Relaxed structures from a DFT study of P on Te's site in ZnTe (F-43m)

They can include metastable forms and reference structures, such as a clean host or a free molecule. Learned potentials proposed many of the starting structures, and made any amorphous part.

A periodic cell (PTe127Zn128, charge -1), relaxed in HSE06:
256
Lattice="-12.2927 12.2927 12.2927 12.2927 -12.2927 12.2927 12.2927 12.2927 -12.2927" pbc="T T T"
Zn 12.479 9.407 -9.407
Zn 9.252 12.296 -9.216
Te 7.691 7.688 -7.688
Te 13.813 7.725 -7.724
Te 10.797 10.74 -7.724
Te 7.688 13.827 -7.685
Zn 6.155 6.153 -6.153
Zn 12.309 6.18 -6.18
Zn 9.253 9.236 -6.18
Zn 6.152 12.296 -6.148
Te 7.685 4.612 -4.612
Te 13.826 4.623 -4.623
Te 4.611 7.682 -4.611
Te 10.761 7.688 -4.618
Te 7.695 10.754 -4.622
Te 4.611 13.832 -4.609
Zn 6.146 3.074 -3.074
Zn 12.295 3.083 -3.083
Zn 18.448 3.067 -3.067
Zn 3.076 6.14 -3.072
Zn 15.369 6.148 -3.08
Zn 9.225 6.153 -3.082
Zn 6.155 9.222 -3.082
Zn 12.299 9.227 -3.086
Zn 3.073 12.296 -3.072
Zn 9.22 12.296 -3.079
Zn 6.14 15.375 -3.067
Zn 3.056 18.473 -3.04
Te 1.52 1.495 -1.495
Te 7.677 1.534 -1.534
Te 13.828 1.54 -1.54
Te 19.984 1.532 -1.532
Te 4.607 4.604 -1.534
Te 10.755 4.611 -1.539
Te 16.904 4.609 -1.538
Te 1.536 7.68 -1.536
Te 7.684 7.682 -1.539
Te 13.829 7.684 -1.54
Te 4.613 10.756 -1.54
Te 10.757 10.756 -1.539
Te 1.536 13.832 -1.536
Te 7.682 13.831 -1.538
Te 4.605 16.911 -1.532
Te 1.552 20.017 -1.495
Zn 6.113 0.004 -0.004
Zn 12.291 0.002 -0.002
Zn 18.452 -0.007 0.007
Zn 3.076 3.04 -0.004
Zn 9.213 3.072 -0.003
Zn 15.369 3.072 0
Zn 0.007 6.134 0.007
Zn 6.145 6.14 -0.003
Zn 12.293 6.148 -0.003
Zn 3.075 9.218 -0.002
Zn 9.22 9.22 -0.003
Zn 6.145 12.296 0
Zn 3.066 15.379 0.007
Zn 0.187 -0.188 0.187
P 1.536 -1.537 1.537
Te 7.667 -1.537 1.537
Te 13.829 -1.536 1.536
Te 19.99 -1.537 1.537
Te -1.496 1.495 1.521
Te 10.753 1.536 1.536
Te 16.905 1.536 1.537
Te 1.536 4.594 1.537
Te 7.67 4.597 1.539
Te 13.829 4.61 1.536
Te -1.536 7.68 1.537
Te 4.609 7.68 1.536
Te 10.752 7.68 1.537
Te 1.536 10.756 1.537
Te 7.683 10.756 1.537
Te -1.536 13.832 1.536
Te 4.609 13.832 1.537
Te 1.536 16.918 1.537
Te 4.568 1.495 1.553
Te -1.496 20.017 1.552
Zn 2.885 -0.187 2.885
Zn 6.113 -3.077 3.077
Zn 12.291 -3.075 3.075
Zn 18.451 -3.066 3.066
Zn 9.206 -0.007 3.066
Zn 15.367 0.002 3.075
Zn -0.004 3.04 3.077
Zn 6.112 3.039 3.056
Zn 12.29 3.072 3.073
Zn 18.445 3.072 3.076
Zn -3.072 6.14 3.076
Zn 3.066 6.134 3.066
Zn 9.21 6.137 3.07
Zn 15.366 6.148 3.076
Zn -0.002 9.218 3.075
Zn 6.145 9.217 3.073
Zn 12.291 9.218 3.075
Zn -3.072 12.296 3.073
Zn 3.075 12.295 3.075
Zn 9.22 12.293 3.076
Zn 0.006 15.379 3.066
Zn 6.145 15.372 3.076
Zn -3.04 18.473 3.056
Zn 3.076 18.473 3.077
Te 7.677 -4.607 4.607
Te 13.828 -4.613 4.613
Te 4.568 -1.52 4.568
Te 10.753 -1.536 4.609
Te 16.905 -1.536 4.609
Te 1.552 1.495 4.568
Te 7.674 1.532 4.605
Te 13.83 1.54 4.613
Te -1.535 4.604 4.607
Te 4.605 4.601 4.605
Te 10.754 4.609 4.611
Te 16.903 4.611 4.612
Te -4.611 7.682 4.612
Te 1.536 7.68 4.609
Te 7.682 7.681 4.611
Te 13.829 7.684 4.612
Te -1.54 10.755 4.613
Te 4.613 10.757 4.613
Te 10.757 10.756 4.612
Te -4.609 13.832 4.611
Te 1.536 13.832 4.609
Te 7.684 13.831 4.612
Te -1.532 16.911 4.605
Te 4.607 16.908 4.607
Zn 6.147 -6.146 6.147
Zn 3.077 -3.077 6.113
Zn 9.213 -3.076 6.145
Zn 15.368 -3.073 6.145
Zn -0.004 0.003 6.113
Zn 6.112 -0.017 6.112
Zn 12.29 0 6.145
Zn 3.056 3.039 6.112
Zn -3.074 3.074 6.147
Zn 9.21 3.067 6.14
Zn -0.003 6.14 6.145
Zn 6.14 6.137 6.14
Zn 3.073 9.217 6.145
Zn 0 12.296 6.145
Zn -3.067 15.375 6.14
Zn 3.076 15.372 6.145
Zn 12.295 -6.155 6.155
Zn 15.363 3.083 6.155
Zn 12.289 6.148 6.152
Zn -6.153 6.153 6.155
Zn -3.083 9.222 6.155
Zn 9.22 9.217 6.152
Zn -6.148 12.296 6.152
Zn 6.155 12.29 6.155
Te 7.685 -7.685 7.685
Te 13.826 -7.696 7.696
Te 4.607 -4.607 7.677
Te 10.755 -4.612 7.684
Te 1.536 -1.537 7.668
Te 7.67 -1.534 7.67
Te 13.829 -1.536 7.683
Te -1.535 1.534 7.677
Te 4.605 1.532 7.674
Te 10.754 1.538 7.682
Te -4.612 4.612 7.685
Te 1.539 4.597 7.67
Te 7.68 4.608 7.68
Te 13.832 4.623 7.696
Te -7.688 7.688 7.691
Te -1.539 7.682 7.684
Te 4.61 7.681 7.682
Te 10.758 7.685 7.688
Te -4.623 10.754 7.696
Te 1.536 10.756 7.683
Te 7.695 10.759 7.695
Te -7.686 13.827 7.688
Te -1.538 13.831 7.682
Te 4.612 13.831 7.684
Zn 9.226 -6.155 9.226
Zn 6.145 -3.076 9.213
Zn 12.293 -3.076 9.22
Zn 3.066 -0.007 9.207
Zn 9.21 -0.003 9.21
Zn -0.003 3.072 9.213
Zn 6.14 3.067 9.21
Zn 12.289 3.08 9.221
Zn 3.07 6.137 9.21
Zn 9.219 6.146 9.219
Zn -3.082 6.153 9.226
Zn -0.003 9.22 9.22
Zn 6.152 9.217 9.22
Zn -3.08 12.296 9.221
Zn 3.076 12.293 9.22
Zn 12.309 -9.253 9.253
Zn -6.18 9.237 9.253
Zn 12.289 9.216 9.252
Zn -9.216 12.296 9.253
Zn 9.253 12.276 9.253
Te 10.761 -7.691 10.761
Te 7.684 -4.612 10.755
Te 4.609 -1.536 10.753
Te 10.752 -1.536 10.752
Te 1.536 1.536 10.753
Te 7.682 1.538 10.754
Te -1.539 4.611 10.755
Te 4.611 4.609 10.754
Te 10.758 4.615 10.758
Te -4.619 7.688 10.761
Te 1.537 7.679 10.752
Te 7.688 7.685 10.758
Te -7.725 10.74 10.798
Te -1.54 10.756 10.757
Te 4.612 10.756 10.757
Te 10.797 10.772 10.797
Zn 9.253 -9.253 12.309
Zn 6.155 -6.155 12.295
Zn 3.075 -3.075 12.291
Zn 9.22 -3.076 12.293
Zn -0.002 0.002 12.291
Zn 6.145 0 12.29
Zn 12.291 0.002 12.291
Zn -3.083 3.083 12.295
Zn 3.073 3.072 12.29
Zn 9.22 3.08 12.29
Zn -0.003 6.148 12.293
Zn 6.152 6.148 12.289
Zn -6.181 6.181 12.31
Zn 12.289 6.18 12.289
Zn -3.086 9.227 12.299
Zn 3.075 9.218 12.291
Zn 9.252 9.216 12.289
Zn -9.408 9.407 12.48
Te 7.695 -7.696 13.826
Te 4.613 -4.613 13.828
Te 1.536 -1.536 13.829
Te 7.683 -1.536 13.829
Te -1.54 1.541 13.828
Te 4.613 1.54 13.83
Te -4.623 4.623 13.826
Te 1.536 4.61 13.829
Te 7.695 4.623 13.832
Te -7.725 7.725 13.813
Te -1.54 7.684 13.829
Te 4.612 7.684 13.829
Zn 6.145 -3.073 15.369
Zn 3.075 0.002 15.367
Zn 0 3.072 15.368
Zn 6.155 3.083 15.363
Zn -3.08 6.148 15.369
Zn 3.076 6.148 15.366
Te 4.609 -1.536 16.905
Te 1.536 1.536 16.905
Te -1.538 4.609 16.904
Te 4.611 4.611 16.903
Zn -3.067 3.067 18.448
Zn 3.076 3.072 18.445
Zn 3.066 -3.066 18.452
Zn 0.007 -0.007 18.452
Te 1.536 -1.536 19.991
Te -1.532 1.532 19.984

A periodic cell (PTe127Zn128, charge -1), relaxed in DD-r2SCAN (12.7% exact exchange):
256
Lattice="-12.2229 12.2229 12.2229 12.2229 -12.2229 12.2229 12.2229 12.2229 -12.2229" pbc="T T T"
Zn 12.409 9.354 -9.354
Zn 9.199 12.226 -9.164
Te 13.734 7.681 -7.681
Te 10.736 10.679 -7.681
Te 7.647 7.644 -7.644
Te 7.644 13.748 -7.642
Zn 6.12 6.117 -6.117
Zn 12.239 6.145 -6.145
Zn 9.2 9.184 -6.145
Zn 6.117 12.226 -6.112
Te 7.641 4.585 -4.585
Te 13.747 4.596 -4.596
Te 4.585 7.638 -4.584
Te 10.699 7.644 -4.592
Te 7.652 10.692 -4.596
Te 4.584 13.752 -4.582
Zn 6.111 3.056 -3.056
Zn 12.225 3.065 -3.065
Zn 3.058 6.105 -3.054
Zn 9.173 6.117 -3.064
Zn 15.281 6.113 -3.062
Zn 6.12 9.17 -3.065
Zn 12.229 9.173 -3.068
Zn 3.055 12.225 -3.055
Zn 9.168 12.226 -3.062
Zn 18.342 3.049 -3.049
Zn 6.105 15.287 -3.049
Zn 3.038 18.368 -3.021
Te 1.511 1.486 -1.486
Te 7.633 1.525 -1.525
Te 13.749 1.531 -1.531
Te 19.87 1.523 -1.523
Te 4.58 4.578 -1.525
Te 10.693 4.584 -1.529
Te 16.808 4.582 -1.529
Te 1.527 7.636 -1.527
Te 7.64 7.638 -1.529
Te 13.75 7.64 -1.53
Te 4.587 10.694 -1.531
Te 10.695 10.695 -1.53
Te 1.527 13.753 -1.527
Te 7.638 13.752 -1.529
Te 4.578 16.815 -1.523
Te 1.543 19.904 -1.486
Zn 6.078 0.003 -0.003
Zn 12.221 0.002 -0.002
Zn 18.346 -0.007 0.007
Zn 3.058 3.023 -0.003
Zn 9.16 3.054 -0.003
Zn 15.281 3.055 0
Zn 0.006 6.099 0.007
Zn 6.109 6.105 -0.003
Zn 12.222 6.112 -0.002
Zn 3.057 9.165 -0.002
Zn 9.167 9.167 -0.002
Zn 6.11 12.225 0
Zn 3.048 15.291 0.007
Zn 0.187 -0.188 0.188
P 1.527 -1.528 1.528
Te 7.624 -1.528 1.528
Te 13.75 -1.528 1.528
Te 19.876 -1.528 1.528
Te -1.487 1.486 1.512
Te 4.541 1.486 1.544
Te 10.692 1.527 1.528
Te 16.808 1.527 1.528
Te 1.527 4.569 1.528
Te 7.626 4.57 1.531
Te 13.75 4.583 1.528
Te -1.528 7.636 1.528
Te 4.582 7.636 1.528
Te 10.691 7.635 1.529
Te 1.527 10.695 1.528
Te 7.639 10.695 1.528
Te -1.528 13.753 1.528
Te 4.582 13.753 1.528
Te 1.527 16.821 1.528
Te -1.487 19.904 1.544
Zn 2.867 -0.188 2.868
Zn 18.346 -3.049 3.049
Zn 9.154 -0.007 3.049
Zn 6.077 3.021 3.039
Zn 3.048 6.099 3.049
Zn 0.006 15.291 3.049
Zn -3.022 18.368 3.039
Zn 6.078 -3.059 3.059
Zn 12.221 -3.058 3.058
Zn 15.28 0.002 3.058
Zn -0.004 3.023 3.059
Zn 12.219 3.055 3.056
Zn 18.34 3.054 3.059
Zn -3.055 6.105 3.059
Zn 9.157 6.102 3.053
Zn 15.278 6.112 3.059
Zn -0.003 9.165 3.058
Zn 6.11 9.164 3.056
Zn 12.22 9.165 3.058
Zn -3.055 12.225 3.056
Zn 3.057 12.224 3.058
Zn 9.167 12.223 3.059
Zn 6.109 15.285 3.059
Zn 3.058 18.367 3.059
Te 4.541 -1.512 4.542
Te 1.543 1.486 4.542
Te 7.633 -4.581 4.581
Te 13.749 -4.588 4.588
Te 10.692 -1.528 4.583
Te 16.808 -1.528 4.583
Te 7.63 1.523 4.579
Te 13.751 1.531 4.588
Te -1.526 4.578 4.581
Te 4.578 4.575 4.579
Te 10.692 4.582 4.585
Te 16.807 4.584 4.586
Te -4.585 7.638 4.586
Te 1.527 7.636 4.583
Te 7.638 7.637 4.585
Te 13.75 7.64 4.586
Te -1.532 10.694 4.588
Te 4.587 10.696 4.588
Te 10.695 10.695 4.587
Te -4.583 13.752 4.585
Te 1.527 13.753 4.583
Te 7.64 13.752 4.586
Te -1.524 16.815 4.579
Te 4.58 16.812 4.581
Zn 6.111 -6.112 6.112
Zn 12.225 -6.121 6.121
Zn 3.058 -3.059 6.079
Zn 9.16 -3.059 6.11
Zn 15.281 -3.056 6.111
Zn -0.004 0.003 6.079
Zn 6.077 -0.017 6.078
Zn 12.219 0 6.111
Zn 3.038 3.021 6.078
Zn 9.158 3.049 6.106
Zn -3.057 3.056 6.112
Zn 15.275 3.065 6.121
Zn -6.118 6.117 6.121
Zn -0.004 6.105 6.11
Zn 6.105 6.102 6.106
Zn 12.219 6.113 6.118
Zn -3.066 9.17 6.121
Zn 3.055 9.164 6.111
Zn 9.168 9.164 6.118
Zn -6.113 12.226 6.118
Zn -0.001 12.225 6.111
Zn 6.12 12.22 6.121
Zn -3.05 15.287 6.106
Zn 3.058 15.285 6.11
Te 7.641 -7.641 7.642
Te 4.58 -4.581 7.634
Te 10.693 -4.586 7.641
Te 1.527 -1.528 7.625
Te 7.626 -1.525 7.627
Te 13.75 -1.528 7.64
Te -1.526 1.525 7.634
Te 4.578 1.523 7.631
Te 10.692 1.529 7.639
Te -4.586 4.585 7.642
Te 1.53 4.57 7.627
Te 7.637 4.581 7.638
Te -7.645 7.644 7.648
Te -1.53 7.638 7.64
Te 4.584 7.637 7.639
Te 10.697 7.642 7.645
Te 1.527 10.695 7.64
Te -7.643 13.748 7.645
Te -1.53 13.752 7.639
Te 4.585 13.752 7.64
Te 13.747 -7.652 7.653
Te 13.753 4.596 7.653
Te -4.597 10.692 7.653
Te 7.652 10.698 7.653
Zn 12.239 -9.201 9.202
Zn 9.173 -6.12 9.174
Zn 6.109 -3.059 9.161
Zn 12.222 -3.059 9.168
Zn 3.048 -0.007 9.155
Zn 9.157 -0.003 9.158
Zn 6.105 3.049 9.159
Zn -0.004 3.054 9.161
Zn 12.219 3.062 9.169
Zn -3.065 6.117 9.174
Zn 3.052 6.102 9.158
Zn 9.166 6.111 9.167
Zn -6.146 9.184 9.202
Zn -0.003 9.167 9.168
Zn 6.117 9.164 9.169
Zn 12.219 9.164 9.2
Zn -9.165 12.226 9.2
Zn -3.063 12.226 9.169
Zn 3.058 12.223 9.168
Zn 9.2 12.206 9.201
Te 10.699 -7.648 10.7
Te 7.64 -4.586 10.694
Te 4.582 -1.528 10.693
Te 10.691 -1.527 10.692
Te 1.527 1.527 10.693
Te 7.638 1.529 10.693
Te -1.53 4.584 10.694
Te 4.584 4.582 10.693
Te 10.697 4.589 10.698
Te -4.593 7.644 10.7
Te 1.528 7.635 10.692
Te 7.644 7.642 10.698
Te -7.682 10.679 10.737
Te -1.531 10.695 10.696
Te 4.586 10.695 10.696
Te 10.736 10.711 10.737
Zn 9.201 -9.201 12.24
Zn 6.12 -6.121 12.226
Zn 3.057 -3.058 12.221
Zn 9.167 -3.059 12.223
Zn -0.002 0.002 12.221
Zn 6.11 0 12.22
Zn 12.22 0.002 12.221
Zn -3.066 3.065 12.226
Zn 3.055 3.055 12.22
Zn 9.168 3.062 12.22
Zn -6.146 6.145 12.24
Zn -0.003 6.112 12.223
Zn 6.117 6.113 12.22
Zn 12.219 6.144 12.22
Zn -3.069 9.174 12.23
Zn 3.057 9.165 12.221
Zn 9.199 9.164 12.22
Zn -9.356 9.354 12.411
Te 7.652 -7.652 13.748
Te -4.597 4.596 13.748
Te -7.682 7.681 13.735
Te 4.587 -4.588 13.75
Te 1.527 -1.528 13.751
Te 7.639 -1.528 13.751
Te -1.532 1.531 13.75
Te 4.587 1.531 13.752
Te 1.527 4.583 13.751
Te 7.651 4.596 13.754
Te -1.531 7.64 13.751
Te 4.586 7.64 13.751
Zn 6.11 -3.056 15.282
Zn 3.057 0.002 15.281
Zn -0.001 3.055 15.282
Zn 6.12 3.065 15.276
Zn -3.063 6.113 15.282
Zn 3.058 6.112 15.279
Te 4.582 -1.528 16.809
Te 1.527 1.527 16.809
Te -1.53 4.582 16.809
Te 4.585 4.584 16.808
Zn 3.048 -3.049 18.347
Zn 0.006 -0.007 18.347
Zn -3.05 3.049 18.343
Zn 3.058 3.054 18.341
Te 1.527 -1.528 19.877
Te -1.524 1.523 19.871

A periodic cell (PTe127Zn128, charge -1), relaxed in r2SCAN:
256
Lattice="-12.2286 12.2286 12.2286 12.2286 -12.2286 12.2286 12.2286 12.2286 -12.2286" pbc="T T T"
Zn 12.416 9.36 -9.359
Zn 9.204 12.232 -9.168
Te 13.74 7.686 -7.686
Te 10.742 10.683 -7.685
Te 7.651 7.647 -7.647
Te 7.648 13.754 -7.646
Zn 6.122 6.12 -6.12
Zn 12.245 6.148 -6.148
Zn 9.205 9.188 -6.148
Zn 6.12 12.231 -6.115
Te 7.644 4.587 -4.587
Te 13.754 4.599 -4.599
Te 4.587 7.641 -4.586
Te 10.704 7.647 -4.594
Te 7.655 10.697 -4.599
Te 4.586 13.759 -4.584
Zn 6.114 3.057 -3.057
Zn 12.231 3.067 -3.066
Zn 18.351 3.051 -3.051
Zn 3.059 6.108 -3.055
Zn 9.177 6.12 -3.066
Zn 15.288 6.116 -3.063
Zn 6.123 9.174 -3.066
Zn 12.235 9.178 -3.069
Zn 3.056 12.231 -3.056
Zn 9.172 12.231 -3.063
Zn 6.107 15.295 -3.051
Zn 3.04 18.377 -3.023
Te 1.511 1.485 -1.485
Te 7.636 1.525 -1.525
Te 13.756 1.532 -1.532
Te 19.879 1.524 -1.524
Te 4.582 4.579 -1.525
Te 10.698 4.587 -1.53
Te 16.816 4.585 -1.53
Te 1.528 7.64 -1.527
Te 7.643 7.641 -1.53
Te 13.757 7.644 -1.531
Te 4.589 10.699 -1.532
Te 10.7 10.7 -1.531
Te 1.528 13.76 -1.527
Te 7.641 13.759 -1.53
Te 4.58 16.823 -1.524
Te 1.544 19.914 -1.485
Zn 6.081 0.003 -0.003
Zn 12.226 0.002 -0.002
Zn 18.355 -0.007 0.007
Zn 3.06 3.024 -0.003
Zn 9.165 3.056 -0.003
Zn 15.288 3.056 0
Zn 0.006 6.102 0.007
Zn 6.112 6.108 -0.003
Zn 12.228 6.115 -0.002
Zn 3.058 9.17 -0.002
Zn 9.172 9.171 -0.002
Zn 6.113 12.231 0
Zn 3.05 15.298 0.007
Zn 0.188 -0.189 0.189
P 1.527 -1.529 1.529
Te 7.627 -1.529 1.529
Te 13.757 -1.529 1.529
Te 19.886 -1.529 1.529
Te -1.486 1.485 1.512
Te 4.542 1.485 1.545
Te 10.697 1.528 1.529
Te 16.816 1.528 1.529
Te 1.528 4.57 1.529
Te 7.629 4.572 1.532
Te 13.757 4.586 1.529
Te -1.528 7.64 1.529
Te 4.584 7.64 1.529
Te 10.696 7.639 1.53
Te 1.528 10.7 1.529
Te 7.642 10.7 1.529
Te -1.528 13.76 1.529
Te 4.584 13.76 1.529
Te 1.528 16.829 1.529
Te -1.487 19.914 1.545
Zn 2.868 -0.189 2.869
Zn 6.079 3.023 3.04
Zn -3.024 18.377 3.041
Zn 6.081 -3.061 3.061
Zn 12.226 -3.059 3.059
Zn 18.355 -3.051 3.051
Zn 9.158 -0.007 3.051
Zn 15.287 0.002 3.059
Zn -0.004 3.024 3.061
Zn 12.225 3.056 3.057
Zn 18.348 3.056 3.06
Zn -3.056 6.108 3.06
Zn 3.05 6.102 3.051
Zn 9.161 6.105 3.055
Zn 15.285 6.115 3.06
Zn -0.003 9.17 3.059
Zn 6.113 9.169 3.057
Zn 12.226 9.17 3.059
Zn -3.057 12.231 3.057
Zn 3.058 12.23 3.059
Zn 9.172 12.228 3.06
Zn 0.006 15.298 3.051
Zn 6.112 15.292 3.06
Zn 3.06 18.376 3.061
Te 4.542 -1.512 4.543
Te 1.544 1.485 4.543
Te 7.636 -4.583 4.583
Te 13.756 -4.59 4.59
Te 10.697 -1.529 4.585
Te 16.816 -1.529 4.585
Te 7.634 1.524 4.581
Te 13.757 1.532 4.59
Te -1.526 4.579 4.583
Te 4.58 4.577 4.581
Te 10.697 4.585 4.587
Te 16.815 4.587 4.588
Te -4.587 7.641 4.588
Te 1.528 7.64 4.585
Te 7.641 7.641 4.587
Te 13.756 7.644 4.589
Te -1.533 10.699 4.59
Te 4.589 10.701 4.59
Te 10.7 10.7 4.589
Te -4.585 13.759 4.587
Te 1.528 13.76 4.585
Te 7.643 13.758 4.588
Te -1.525 16.823 4.581
Te 4.582 16.82 4.583
Zn 6.114 -6.115 6.115
Zn 12.231 -6.124 6.124
Zn 3.06 -3.061 6.081
Zn 9.165 -3.06 6.113
Zn 15.288 -3.057 6.114
Zn -0.004 0.003 6.082
Zn 6.079 -0.017 6.08
Zn 12.225 0 6.114
Zn 3.039 3.022 6.08
Zn -3.058 3.057 6.115
Zn 9.162 3.051 6.108
Zn 15.282 3.067 6.124
Zn -6.121 6.12 6.124
Zn -0.004 6.108 6.113
Zn 6.107 6.105 6.108
Zn 12.225 6.116 6.121
Zn -3.067 9.174 6.124
Zn 3.056 9.169 6.114
Zn 9.172 9.168 6.121
Zn -6.116 12.231 6.121
Zn -0.001 12.231 6.114
Zn 6.123 12.226 6.124
Zn -3.052 15.295 6.108
Zn 3.059 15.292 6.113
Te 7.644 -7.645 7.645
Te 4.582 -4.583 7.637
Te 10.698 -4.588 7.644
Te 1.528 -1.529 7.628
Te 7.629 -1.526 7.63
Te 13.757 -1.529 7.643
Te -1.526 1.525 7.637
Te 4.58 1.524 7.634
Te 10.697 1.53 7.642
Te -4.588 4.587 7.645
Te 1.531 4.572 7.63
Te 7.64 4.584 7.641
Te -1.531 7.641 7.644
Te 4.586 7.641 7.642
Te 10.702 7.646 7.649
Te 1.528 10.7 7.643
Te -7.647 13.754 7.649
Te -1.531 13.759 7.642
Te 4.587 13.758 7.644
Te 13.754 -7.656 7.657
Te 13.759 4.599 7.656
Te -7.648 7.648 7.652
Te -4.6 10.697 7.657
Te 7.655 10.703 7.656
Zn 12.245 -9.206 9.206
Zn 9.177 -6.123 9.178
Zn 6.112 -3.06 9.165
Zn 12.228 -3.06 9.173
Zn 3.05 -0.007 9.159
Zn 9.161 -0.003 9.162
Zn -0.004 3.055 9.165
Zn 6.107 3.051 9.163
Zn 12.225 3.063 9.173
Zn -3.067 6.12 9.178
Zn 3.054 6.104 9.162
Zn 9.171 6.114 9.172
Zn -6.149 9.188 9.206
Zn -0.003 9.171 9.173
Zn 6.12 9.168 9.173
Zn 12.225 9.168 9.205
Zn -9.169 12.232 9.205
Zn -3.064 12.231 9.173
Zn 3.059 12.228 9.173
Zn 9.205 12.212 9.206
Te 10.704 -7.652 10.705
Te 7.643 -4.588 10.699
Te 4.584 -1.529 10.698
Te 10.696 -1.528 10.697
Te 1.528 1.527 10.698
Te 7.641 1.53 10.698
Te -1.531 4.586 10.699
Te 4.586 4.585 10.698
Te 10.702 4.592 10.703
Te -4.595 7.647 10.705
Te 1.529 7.639 10.696
Te 7.648 7.646 10.703
Te -7.687 10.683 10.743
Te -1.532 10.7 10.701
Te 4.588 10.7 10.701
Te 10.742 10.716 10.743
Zn 9.205 -9.206 12.246
Zn 6.123 -6.124 12.232
Zn 3.058 -3.059 12.227
Zn 9.172 -3.06 12.229
Zn -0.003 0.002 12.227
Zn 6.113 0 12.226
Zn 12.226 0.001 12.227
Zn -3.067 3.067 12.232
Zn 3.056 3.056 12.226
Zn 9.172 3.063 12.226
Zn -6.149 6.148 12.246
Zn -0.003 6.115 12.229
Zn 6.12 6.115 12.226
Zn 12.225 6.147 12.226
Zn -3.07 9.178 12.235
Zn 3.058 9.169 12.227
Zn 9.204 9.168 12.226
Zn -9.361 9.36 12.417
Te -7.687 7.686 13.741
Te 7.656 -7.656 13.755
Te 4.589 -4.59 13.757
Te 1.528 -1.529 13.758
Te 7.642 -1.529 13.758
Te -1.533 1.532 13.757
Te 4.589 1.532 13.758
Te -4.6 4.599 13.755
Te 1.528 4.585 13.757
Te 7.655 4.599 13.76
Te -1.532 7.644 13.757
Te 4.588 7.643 13.757
Zn 6.113 -3.057 15.289
Zn 3.058 0.002 15.288
Zn -0.001 3.056 15.289
Zn 6.123 3.066 15.283
Zn -3.064 6.115 15.289
Zn 3.059 6.115 15.286
Te 4.584 -1.529 16.817
Te 1.528 1.528 16.817
Te -1.53 4.585 16.817
Te 4.587 4.586 16.816
Zn 3.059 3.056 18.35
Zn 3.05 -3.051 18.356
Zn 0.006 -0.007 18.356
Zn -3.052 3.051 18.352
Te 1.528 -1.529 19.887
Te -1.525 1.524 19.88
